{"formula": "amorphous In-Ga-Zn oxide (In:Ga:Zn = 1:2:1)", "case": "Ga atom (bonded to 4 O; 2.54 Å from the defect) at interstitial H (charge -1; as a hydroxyl; nearest metals Ga at 2.5 Å, Ga at 2.5 Å, Ga at 2.8 Å, In at 2.8 Å and In at 3.0 Å)", "xc": "LAK on r2SCAN geometries", "remark": "such values missed their lab check; a learned potential made the glass; it may ionize in a larger cell; metals trap two of the electrons, and in HSE06 such forms are almost never as stable as charge +1; includes a lasting rearrangement of the glass", "C_Q(⁷¹Ga) [MHz]": -10.1}
{"formula": "amorphous Ga₂O₃ (a-Ga₂O₃)", "case": "Ga atom (bonded to 5 O; 2.42 Å from the defect) at interstitial H (charge -1; as a hydroxyl; nearest metals Ga at 2.4 Å, Ga at 2.4 Å, Ga at 2.9 Å, Ga at 3.3 Å and Ga at 3.4 Å)", "xc": "HSE06 on r2SCAN geometries", "remark": "such values missed their lab check; a learned potential made the glass; metals trap two of the electrons; includes a lasting rearrangement of the glass", "C_Q(⁷¹Ga) [MHz]": -26.0}